First-principles data

[PBEsol] MgZn3O4 in P3m1, +2% biaxial strain in the (0001) plane, other dimensions held: average nearest-neighbor distance ⟨dNN⟩ = 2.001 Å, shortest center-to-vertex distance in the Mg coordination polyhedron = 1.993 Å, longest Mg bond length in the first coordination shell = 2.011 Å